Simulation summary

With PET-OMat-S+D3(BJ) (machine-learned potential), we obtain for AgMn2GaSe4 (space group I-42m) (on the lattice of AgCd2GaSe4) a min. optical phonon freq. at Γ (imag. as negative) of 47.17 cm-1.

With DFT-LDA, we obtain for tetragonal TiPd2 (space group I4/mmm, tetragonal) a min. optical phonon freq. at Γ (imag. as negative) of 146.5 cm-1.

With DFT (PBEsol), we obtain for rhombohedral MnAgF6 (space group R-3, rhombohedral) a min. optical phonon freq. at Γ (imag. as negative) of 65.04 cm-1.

With SevenNet-0 (machine-learned potential), we obtain for orthorhombic Ba2GeSe4 (space group Ama2, orthorhombic) a min. optical phonon freq. at Γ (imag. as negative) of 25.23 cm-1.